{"compound": "ScRu2Si2", "space_group": "I4/mmm", "method": "r2SCAN", "calculated density [g cm⁻³]": 6.43, "energy relative to the most stable decomposition products [meV per atom]": 12, "cohesive energy [eV/atom]": 6.03, "N(EF) [per eV per atom]": 0.49}
{"compound": "half-Heusler NiMgSb", "method": "r2SCAN+rVV10", "calculated density [g cm⁻³]": 6.26, "energy relative to the most stable decomposition products [meV per atom]": -49, "cohesive energy [eV/atom]": 3.61, "N(EF) [per eV per atom]": 0.47}
{"compound": "hexagonal MgRbBr₃", "space_group": "P6₃/mmc", "method": "r2SCAN+rVV10", "calculated density [g cm⁻³]": 3.82, "energy relative to the most stable decomposition products [meV per atom]": -16, "cohesive energy [eV/atom]": 3.27}
{"compound": "LaRu4P12", "space_group": "Im-3", "method": "r2SCAN", "calculated density [g cm⁻³]": 5.75, "energy relative to the most stable decomposition products [meV per atom]": -9, "cohesive energy [eV/atom]": 4.88, "N(EF) [per eV per atom]": 0.26}
{"compound": "tetragonal Cu₂O₂S", "space_group": "I-4", "method": "r2SCAN+D4", "calculated density [g cm⁻³]": 4.50, "energy relative to the most stable decomposition products [meV per atom]": 100}
{"compound": "orthorhombic InZn₂Si₂As₅", "space_group": "C222₁", "method": "r2SCAN+rVV10", "calculated density [g cm⁻³]": 4.99, "energy relative to the most stable decomposition products [meV per atom]": 20, "cohesive energy [eV/atom]": 3.36}
{"compound": "orthorhombic PbZnVO₅H", "space_group": "P2₁2₁2₁", "experimental value": "PbZnVO5H (descloizite, Pnma): density 6.2 g/cm³ (specific gravity of mineral)", "method": "r2SCAN+rVV10", "calculated density [g cm⁻³]": 6.32, "energy relative to the most stable decomposition products [meV per atom]": -42, "cohesive energy [eV/atom]": 4.87}
{"compound": "orthorhombic InPd₂Na", "space_group": "Cmmm", "system": "no spin", "method": "r2SCAN", "calculated density [g cm⁻³]": 8.50, "cohesive energy [eV/atom]": 3.31, "N(EF) [per eV per atom]": 0.306}
{"compound": "NbSeI", "space_group": "F-43m", "method": "optB86b-vdW", "calculated density [g cm⁻³]": 6.31, "energy relative to the most stable decomposition products [meV per atom]": 8}
{"compound": "tetragonal Zr₅Te₂", "space_group": "I4/mmm", "method": "r2SCAN+D4", "calculated density [g cm⁻³]": 6.72, "N(EF) [per eV per atom]": 0.542}
{"compound": "perovskite WLaN₃", "method": "r2SCAN", "calculated density [g cm⁻³]": 9.34, "energy relative to the most stable decomposition products [meV per atom]": -93, "cohesive energy [eV/atom]": 6.47}
{"compound": "tetragonal Sr₂K₂Sb₄I₃", "space_group": "I4/mmm", "method": "optB86b-vdW", "calculated density [g cm⁻³]": 4.83, "energy relative to the most stable decomposition products [meV per atom]": 81, "N(EF) [per eV per atom]": 0.26}
{"compound": "monoclinic IrBa₂B", "space_group": "P2₁/c", "method": "PBE", "calculated density [g cm⁻³]": 6.50, "energy relative to the most stable decomposition products [meV per atom]": 51, "cohesive energy [eV/atom]": 4.61, "N(EF) [per eV per atom]": 1.02}
{"compound": "tetragonal CuYOSe", "space_group": "P4/nmm", "method": "LDA", "calculated density [g cm⁻³]": 6.70}
{"compound": "orthorhombic OsDyB₂", "space_group": "Pnma", "method": "r2SCAN", "calculated density [g cm⁻³]": 12.56, "energy relative to the most stable decomposition products [meV per atom]": -6, "N(EF) [per eV per atom]": 0.37}
{"compound": "tetragonal PtBa₂H₂O₂", "space_group": "I4/mmm", "method": "r2SCAN", "calculated density [g cm⁻³]": 8.07, "energy relative to the most stable decomposition products [meV per atom]": 133, "cohesive energy [eV/atom]": 4.46, "N(EF) [per eV per atom]": 0.08}